Computed values

| compound | symmetry | functional | bulk modulus [GPa] |
|---|---|---|---|
| La6Sb2AsTe3 | C2/m | PET-MAD-S 1.6 (machine-learned potential) | 55 |
| WGeSi | Cmmm | DFT-HSE06 | 220 |
| LaFBrI | R3m | rVV10 | 30 |
| Sr10MgCd | I4/mmm | DFT-r2SCAN | 14 |
| NiZnTe | F-43m | DFT-PBEsol | 105 |
| HfGe2TiO8 | Cmmm | DFT-r2SCAN | 241 |
| Pt3CdAg | P2/m | DFT-r2SCAN | 191 |
| RuPt4 | I4/m | SevenNet-l3i5 (machine-learned potential) | 260 |
| MgYPd4 | F-43m | DFT-PBEsol | 137 |
| In2Al2P3Sb | Amm2 | DFT-PBEsol | 67 |
| BaAu2Ga2 | I4/mmm | DFT-HSE06 | 56 |
| Zn2GaBiO6 | R3 | DFT-PBEsol | 172 |